[r2SCAN] Nb3WTi2C6 in C2/m: lattice parameter a = 5.407 Å, unit-cell edge length b = 9.359 Å, cell parameter along the c axis = 5.391 Å, crystal density = 8.141 g cm⁻³, mean NN distance = 2.188 Å, ∠(a, c) of the conventional cell = 109.5 deg
[HSE06] CuInSnTeSe3 in P1, +2.4% uniaxial strain along [010]: lattice parameter a = 5.985 Å, unit-cell edge length b = 5.762 Å, cell parameter along the c axis = 7.051 Å, crystal density = 5.448 g cm⁻³, mean NN distance = 2.533 Å, distance from copper to the closest atom in its first coordination shell = 2.479 Å